DFT results

We ran r2SCAN meta-GGA on La₂Mn₂Ge₂N [C2/m, no. 12] and found that its distance between the nearest manganese and nitrogen atoms is 1.93 Å, its distance between the nearest manganese and germanium atoms is 2.55 Å and its distance between the nearest lanthanum and nitrogen atoms is 2.71 Å. We ran r²SCAN+rVV10 on Rb₄Ac₃PuTe₈ [R-3m, no. 166] and found that its distance between the nearest plutonium and tellurium atoms is 3.21 Å, its distance between the nearest actinium and tellurium atoms is 3.33 Å and its distance between the nearest rubidium and tellurium atoms is 3.64 Å. When SrNi₄As₂ [R-3m, no. 166] is calculated with r2SCAN meta-GGA, the distance between the nearest nickel and arsenic atoms is 2.34 Å and the distance between the nearest strontium and arsenic atoms is 3.12 Å. When Ca₃Pd₂Ga₃Ge [P-62m, no. 189] is calculated with r2SCAN meta-GGA, the distance between the nearest palladium and gallium atoms is 2.74 Å, the distance between the nearest gallium and germanium atoms is 2.75 Å and the distance between the nearest calcium and palladium atoms is 2.97 Å. When SrPdCuAs2 [P4/nmm] is calculated with r2SCAN meta-GGA, the distance between the nearest palladium and arsenic atoms is 2.52 Å, the distance between the nearest copper and arsenic atoms is 2.54 Å and the distance between the nearest strontium and arsenic atoms is 3.32 Å. When RhPt₂Au [P4mm, no. 99] is calculated with r2SCAN meta-GGA, the distance between the nearest rhodium and platinum atoms is 2.71 Å, the nearest-neighbour Au–Au distance is 2.79 Å and the nearest-neighbour Pt–Pt distance is 2.79 Å. When C14H18Br2HgN2 [P-1] is calculated with r²SCAN+rVV10, the distance between the nearest hydrogen and carbon atoms is 1.09 Å, the distance between the nearest nitrogen and carbon atoms is 1.33 Å, the nearest-neighbour C–C distance is 1.39 Å, the distance between the nearest nitrogen and mercury atoms is 2.41 Å and the distance between the nearest mercury and bromine atoms is 2.51 Å. We ran r2SCAN meta-GGA on Sr₂MnNi₃Ge₄ [P-4m2, no. 115] and found that its distance between the nearest nickel and germanium atoms is 2.41 Å, its distance between the nearest manganese and germanium atoms is 2.50 Å and its distance between the nearest strontium and germanium atoms is 3.22 Å. We ran r²SCAN+rVV10 on C6H6MnN4S2 [P21/c] and found that its distance between the nearest carbon and hydrogen atoms is 1.09 Å, its distance between the nearest carbon and nitrogen atoms is 1.15 Å, its distance between the nearest carbon and sulfur atoms is 1.60 Å and its distance between the nearest manganese and nitrogen atoms is 2.09 Å. When La₂Cu₃InSn₄ [P-4m2, no. 115] is calculated with r2SCAN meta-GGA, the distance between the nearest copper and tin atoms is 2.52 Å, the distance between the nearest indium and tin atoms is 2.82 Å and the distance between the nearest lanthanum and tin atoms is 3.42 Å. When CaGeS₂ [Pmc2₁, no. 26] is calculated with r2SCAN meta-GGA, the distance between the nearest germanium and sulfur atoms is 2.30 Å and the distance between the nearest calcium and sulfur atoms is 2.85 Å. We ran r2SCAN meta-GGA on Zr₈NS₂ [C2/m, no. 12] and found that its distance between the nearest zirconium and nitrogen atoms is 2.28 Å and its distance between the nearest zirconium and sulfur atoms is 2.63 Å. We ran r²SCAN+U on Zn₂TaMoO₆ [P2₁/m, no. 11] and found that its distance between the nearest tantalum and oxygen atoms is 1.95 Å, its distance between the nearest zinc and oxygen atoms is 1.99 Å and its distance between the nearest molybdenum and oxygen atoms is 2.12 Å. We ran r2SCAN meta-GGA on AcFePH [P4/nmm, no. 129] and found that its distance between the nearest iron and phosphorus atoms is 2.43 Å and its distance between the nearest actinium and hydrogen atoms is 2.57 Å. We ran r2SCAN meta-GGA on Mg16MoAl12 [R3m] and found that its nearest-neighbour Al–Al distance is 2.59 Å, its distance between the nearest magnesium and molybdenum atoms is 2.75 Å, its distance between the nearest magnesium and aluminum atoms is 2.87 Å and its nearest-neighbour Mg–Mg distance is 2.97 Å. We ran r2SCAN meta-GGA on V12WGe3 [Pmmm] and found that its nearest-neighbour V–V distance is 2.32 Å, its distance between the nearest vanadium and germanium atoms is 2.64 Å and its distance between the nearest vanadium and tungsten atoms is 2.65 Å. When Mg₃PdPt [Cmcm, no. 63] is calculated with r2SCAN meta-GGA, the distance between the nearest magnesium and platinum atoms is 2.67 Å and the distance between the nearest magnesium and palladium atoms is 2.69 Å. We ran r2SCAN meta-GGA on CsRb₂TiF₇ [P4/mbm, no. 127] and found that its distance between the nearest titanium and fluorine atoms is 1.87 Å, its distance between the nearest rubidium and fluorine atoms is 2.81 Å and its distance between the nearest cesium and fluorine atoms is 2.99 Å. When SrPoS₃ [Pna2₁, no. 33] is calculated with r²SCAN+rVV10, the distance between the nearest polonium and sulfur atoms is 2.53 Å and the distance between the nearest strontium and sulfur atoms is 2.96 Å. When Cu3FeO6 [Cmmm] is calculated with r²SCAN+U, the distance between the nearest copper and oxygen atoms is 1.80 Å and the distance between the nearest iron and oxygen atoms is 2.03 Å. We ran r2SCAN meta-GGA on VCr₄Al [F-43m, no. 216] and found that its nearest-neighbour Cr–Cr distance is 2.35 Å, its distance between the nearest chromium and aluminum atoms is 2.77 Å and its distance between the nearest vanadium and chromium atoms is 2.77 Å. We ran r2SCAN meta-GGA on SrCaNi4Si2 [P-6m2] and found that its distance between the nearest nickel and silicon atoms is 2.33 Å, its distance between the nearest calcium and nickel atoms is 2.83 Å and its distance between the nearest strontium and nickel atoms is 3.00 Å. We ran r²SCAN+rVV10 on Rb₈Rh₃O₈ [C2/m, no. 12] and found that its distance between the nearest rhodium and oxygen atoms is 1.81 Å and its distance between the nearest rubidium and oxygen atoms is 2.76 Å. We ran r2SCAN meta-GGA on Ti2Nb4C3Sb3 [C2/c] and found that its distance between the nearest titanium and carbon atoms is 2.17 Å, its distance between the nearest niobium and carbon atoms is 2.21 Å and its distance between the nearest titanium and antimony atoms is 2.86 Å.